Compound, Symmetry, System, Functional, Remark, Result
corundum (Al2O3), -, "Mg–Zn defect pair (MgAl–ZnAl), charge -1, spin 1/2, about C1 symmetry, nucleus: O with 3 Al at 1.82 to 1.96 Å and 1 Mg at 2.09 Å, 2.73 Å from the atom with the most spin", DD-PBE0 on HSE06 geometries, "HSE06, which gave the structure, may spread the hole too far", isotropic ¹⁷O hyperfine constant A_iso -7.94 MHz; A_dip(¹⁷O) (A∥ = A_iso + 2A_dip) -9.08 MHz; N↑ − N↓ in the atom's Voronoi cell 0.050 electrons
monoclinic HfO2, P21/c, "S on O's site next to S on O's site, charge +1, spin 1/2, on the O site with 3 Hf at a mean 2.08 Å and the O site with 3 Hf at a mean 2.08 Å, about C1 symmetry, nucleus: O with 4 Hf at 2.14 to 2.26 Å, 2.97 Å from the atom with the most spin", HSE06, this charge is never the stable one, isotropic ¹⁷O hyperfine constant A_iso -9.65 MHz; A_dip(¹⁷O) (A∥ = A_iso + 2A_dip) -2.49 MHz; N↑ − N↓ in the atom's Voronoi cell 0.019 electrons; s-orbital spin population in the atom's PAW sphere 0.001 electrons; p-projected spin magnetization within the atom's PAW sphere 0.012 electrons